{"formula": "LaZn2Al", "sg": "Cmcm", "xc": "DFT-r2SCAN", "stiffness coefficient c11 [GPa]": 143, "stiffness coefficient c12 [GPa]": 33.9, "stiffness coefficient c13 [GPa]": 53.3, "stiffness coefficient c22 [GPa]": 158, "stiffness coefficient c23 [GPa]": 17.8, "stiffness coefficient c33 [GPa]": 120}
{"formula": "SrCuGe", "sg": "P-6m2", "xc": "DFT-r2SCAN", "cell volume per atom [A^3/atom]": 23.3}
{"formula": "Fe2VO3(PO4)", "sg": "Cm", "xc": "DFT-HSE06", "highest Fe on-site moment magnitude within atom-centered spheres [μB]": 3.45, "highest V on-site moment magnitude within atom-centered spheres [μB]": 0.11}
{"formula": "ZnGa3Al", "sg": "P-1", "xc": "DFT-r2SCAN", "stiffness coefficient c45 [GPa]": -4.8, "stiffness coefficient c46 [GPa]": -2.7, "stiffness coefficient c56 [GPa]": 5.2}